Computed values

Task: estimate the r2SCAN result for Al-site Hg in YAlO$_3$ perovskite (substituted fraction x = 1/8).
Answer: total spin moment m$_s$ of the cell 1 μ_B and largest local spin magnetic moment μ$_{spin}$ 0.254 μ_B

Q: What does optPBE-vdW give for Au substituting for Pb in zero-dimensional perovskite Cs4PbBr6 (R-3c) (1 in 4)?
A: The total spin moment m$_s$ of the cell is 1.006 μ_B and the largest local spin magnetic moment μ$_{spin}$ is 0.360 μ_B.

Task: estimate the PBEsol result for a neutral C-site vacancy in trigonal RbAg$_3$CdC$_6$N$_6$ (No. 149) (supercell size: 34 atoms).
Answer: total spin moment m$_s$ of the cell 2 μ_B and largest local spin magnetic moment μ$_{spin}$ 1.404 μ_B

Task: estimate the r2SCAN+D4 result for a neutral N-site vacancy (site 1 of 8) in monoclinic ordered In$_{0.25}$Ga$_{0.25}$Al$_{0.5}$N (No. 6) (supercell size: 32 atoms) (remark: doubtful: the moment doesn't fit the electron count, so bands are partly filled on this k-mesh).
Answer: total spin moment m$_s$ of the cell 0.878 μ_B and largest local spin magnetic moment μ$_{spin}$ 0.052 μ_B

Task: estimate the PBEsol result for a neutral Mn-on-Rb antisite in Rb2Mn3Se4 (Ibam) (36-atom cell) (remark: not the ground state).
Answer: total spin moment m$_s$ of the cell 64 μ_B and largest local spin magnetic moment μ$_{spin}$ 4.365 μ_B

Task: estimate the PBEsol result for S-site Br (site 7 of 8) in trigonal ordered Mg$_{0.25}$Zn$_{0.75}$S (No. 156) (substituted fraction x = 1/24) (remark: doubtful).
Answer: total spin moment m$_s$ of the cell 0.338 μ_B and largest local spin magnetic moment μ$_{spin}$ 0.011 μ_B

Q: What does LAK give for Sb substituting for Se in MgZnSeTe (R3m) (1 in 7)?
A: The total spin moment m$_s$ of the cell is 1 μ_B and the largest local spin magnetic moment μ$_{spin}$ is 0.237 μ_B.

Q: What does DD-r2SCANH give for In-site Pb (site 2 of 2) in rhombohedral TlInBr$_3$ (No. 146) (substituted fraction x = 1/6) (remark: doubtful)?
A: The total spin moment m$_s$ of the cell is 0.500 μ_B and the largest local spin magnetic moment μ$_{spin}$ is 0.179 μ_B.

Q: What does r2SCAN give for Ni-site Rh in ilmenite-type NiTiO$_3$ (substituted fraction x = 1/8) (remark: not the ground state; doubtful)?
A: The total spin moment m$_s$ of the cell is 13 μ_B.

Q: What does r2SCAN give for N-site Ni in cubic AgBC$_4$N$_4$ (No. 215) (substituted fraction x = 1/16)?
A: The total spin moment m$_s$ of the cell is 1 μ_B and the largest local spin magnetic moment μ$_{spin}$ is 0.367 μ_B.

Q: What does r2SCAN give for a neutral Li interstitial in K3CuC4N4 (R3c) (24-atom cell)?
A: The total spin moment m$_s$ of the cell is 1 μ_B and the largest local spin magnetic moment μ$_{spin}$ is 0.048 μ_B.

Task: estimate the PBEsol result for P-site Sn in chalcopyrite-type CuPN$_2$ (substituted fraction x = 1/10).
Answer: total spin moment m$_s$ of the cell 1 μ_B and largest local spin magnetic moment μ$_{spin}$ 0.087 μ_B

Q: What does r2SCAN give for a neutral Ni-site vacancy (site 1 of 2) in rhombohedral ScNi$_2$AsO$_6$ (No. 146) (supercell size: 40 atoms)?
A: The total spin moment m$_s$ of the cell is 4 μ_B and the largest local spin magnetic moment μ$_{spin}$ is 1.647 μ_B.

Q: What does HLE16 give for Si-site Ga in monoclinic CsSiP$_2$O$_7$F (No. 4) (substituted fraction x = 1/4)?
A: The total spin moment m$_s$ of the cell is 1.002 μ_B and the largest local spin magnetic moment μ$_{spin}$ is 0.128 μ_B.

Task: estimate the N12 result for Zn-site W in LN-type ZnTiO$_3$ (substituted fraction x = 1/8).
Answer: total spin moment m$_s$ of the cell 1.998 μ_B and largest local spin magnetic moment μ$_{spin}$ 0.962 μ_B

Q: What does r2SCAN+rVV10 give for In-site Co in α-CuInSe$_2$ (substituted fraction x = 1/10) (remark: doubtful: the moment doesn't fit the electron count, so bands are partly filled on this k-mesh)?
A: The total spin moment m$_s$ of the cell is 2.116 μ_B and the largest local spin magnetic moment μ$_{spin}$ is 2.283 μ_B.

Task: estimate the N12 result for Al-site Rh in chalcopyrite AgAlTe$_2$ (substituted fraction x = 1/8).
Answer: total spin moment m$_s$ of the cell 2.001 μ_B and largest local spin magnetic moment μ$_{spin}$ 0.829 μ_B

Task: estimate the mBJ result for Si-site Rh (site 2 of 2) in 4H-SiC (substituted fraction x = 1/16) (remark: doubtful).
Answer: total spin moment m$_s$ of the cell 0.188 μ_B and largest local spin magnetic moment μ$_{spin}$ 0.098 μ_B

Q: What does rVV10 give for Mo-site Li in 2H-MoTe$_2$ (No. 194) (substituted fraction x = 1/8) (remark: doubtful: the moment doesn't fit the electron count, so bands are partly filled on this k-mesh)?
A: The total spin moment m$_s$ of the cell is 2.875 μ_B and the largest local spin magnetic moment μ$_{spin}$ is 0.619 μ_B.

Q: What does PBEsol give for Zn-site In in monoclinic Rb$_2$CaZn$_2$S$_4$ (No. 12) (substituted fraction x = 1/8) (remark: doubtful: it relaxed to a cell whose proportions differ from the given one's by over 8%)?
A: The total spin moment m$_s$ of the cell is 0.750 μ_B and the largest local spin magnetic moment μ$_{spin}$ is 0.147 μ_B.

Task: estimate the rVV10 result for vanadium-site Co in monoclinic TiVCl$_6$ (No. 12) (substituted fraction x = 1/4) (remark: doubtful: the moment doesn't fit the electron count, so bands are partly filled on this k-mesh).
Answer: total spin moment m$_s$ of the cell 0.525 μ_B and largest local spin magnetic moment μ$_{spin}$ 2.101 μ_B

Q: What does PBEsol give for Sb substituting for Si (site 4 of 4) in SiO2 (C2) (5% Sb)?
A: The total spin moment m$_s$ of the cell is 1 μ_B and the largest local spin magnetic moment μ$_{spin}$ is 0.196 μ_B.

Task: estimate the r2SCAN+rVV10 result for a neutral Y-site vacancy (site 2 of 3) in rhombohedral ordered Y$_3$Sc$_{0.5}$Ga$_{0.5}$N$_4$ (No. 166) (supercell size: 48 atoms) (remark: doubtful: the moment doesn't fit the electron count, so bands are partly filled on this k-mesh).
Answer: total spin moment m$_s$ of the cell 2.28 μ_B and largest local spin magnetic moment μ$_{spin}$ 0.313 μ_B

Task: estimate the PBEsol result for Ge-site Au in α-PbO2-type GeO$_2$ (substituted fraction x = 1/16).
Answer: total spin moment m$_s$ of the cell 1 μ_B and largest local spin magnetic moment μ$_{spin}$ 0.383 μ_B